Simulation summary

FeGdSb3 in #57 by r2SCAN → modulus of the Gd atomic spin moment with SO coupling 7.09 Bohr magnetons, modulus of the Fe atomic spin moment with SO coupling 2.57 Bohr magnetons
TlBaUBr6 in P-31c by r2SCAN+U → modulus of the U atomic spin moment with SO coupling 2.68 Bohr magnetons, net spin moment μS from a spin-orbit calculation 2.90 μB per formula unit